{"formula": "AgAlSeS", "sg": "No. 24", "xc": "DFT-r2SCAN", "RMS atomic displacement (Ag, a axis, 298 K) [Å]": 0.191, "u_rms(Ag) along b at 298 K [Å]": 0.155, "rms thermal displacement of Ag atoms parallel to c at 298 K [Å]": 0.185, "RMS atomic displacement (Al, a axis, 298 K) [Å]": 0.106, "u_rms(Al) along b at 298 K [Å]": 0.107, "rms thermal displacement of Al atoms parallel to c at 298 K [Å]": 0.106}
{"formula": "Ni2In-type Zr2Al", "xc": "DFT-r2SCAN", "√⟨u²⟩ per Cartesian component for Zr at 298 K [Å]": 0.078, "√⟨u²⟩ per Cartesian component for Al at 298 K [Å]": 0.083}
{"formula": "AgCuSe", "sg": "No. 63", "xc": "DFT-r2SCAN", "remark": "may be too low, without LO-TO splitting", "max. phonon frequency [cm^-1]": 249}
{"formula": "Dy2O2Te", "sg": "No. 139", "case": "hole carriers", "xc": "DFT-HSE06", "peak thermoelectric power factor per relaxation time at 300 K [×10¹⁰ W/(m K² s)]": 34, "peak thermoelectric power factor per relaxation time at 600 K [×10¹⁰ W/(m K² s)]": 71, "peak thermoelectric power factor per relaxation time at 900 K [×10¹⁰ W/(m K² s)]": 110}
{"formula": "TcCl4", "sg": "No. 61", "case": "T/K = 300", "xc": "r2SCAN+rVV10", "κL,a [W/(m K)]": 1.8, "κL along b [W/(m K)]": 0.59, "κ_lat (c axis) [W/(m K)]": 0.49}
{"formula": "CaMo2O4", "sg": "No. 59", "xc": "r2SCAN+U and HSE06", "frequency of the highest polar LO mode [cm^-1]": 625}
{"formula": "K2B2S7", "sg": "No. 15", "xc": "DFT-r2SCAN", "dNN(B–S) [Å]": 1.91, "dNN(K–S) [Å]": 3.22}
{"formula": "RbAgZrSeS2", "sg": "No. 11", "case": "T/K = 300", "xc": "r2SCAN+rVV10", "phonon frequency at 50% of cumulative κ_lat (grain size 100 nm) [cm^-1]": 37, "phonon frequency at 90% of cumulative κ_lat (grain size 100 nm) [cm^-1]": 182}